Calculated properties

Calculations on a free-standing 1.62 nm thick (10-10) film of NbSi2 (P6222) (23 atomic layers, both faces Si-terminated and cut 0.66 Å above the next Si layer) with RPBE on rescaled r2SCAN geometries (remark: this method missed its lab check on elements' work functions) yield a work function of 4.29 eV.
Calculations on S/Al(100) with 9.4 S atoms nm⁻² adsorbed on the originally clean surface (1.27 nm² surface cell) with RPBE//r2SCAN+rVV10 (remark: a rebuilt layer, which a real surface needn't reach; r2SCAN+rVV10 missed its lab check on level shifts) yield a work function of 4.62 eV and a change in work function from the unmodified surface of 0.38 eV.
Calculations on CN/θ-CuAl₂(101) (Al/Cu-terminated) (surface cell area 1.41 nm²) with rev-vdW-DF2 yield a work function (0.7 per nm²) of 4.74 eV and a mean Bader charge per adsorbate (0.7 per nm²) of -0.89 e.
Calculations on ZrN(100), starting from the clean surface, with 7.2 N per nm² each exchanged for 2 O (0.84 nm² surface cell) with rev-vdW-DF2//r2SCAN+rVV10 (remark: a rebuilt layer, which a real surface needn't reach) yield a work function of 3.69 eV and a change in work function from the unmodified surface of 0.96 eV.